Calculated properties

zircon-type ZrSiO<sub>4</sub>, Si-site Sr | r²SCAN (remark: this charge state isn't settled) | Bader charge of the Sr atom (defect charge +4): 1.64 e | Bader charge of the Sr atom (defect charge +3): 1.63 e | Bader charge of the Sr atom (defect charge +2): 1.60 e | Bader charge of the Sr atom (defect charge +1): 1.60 e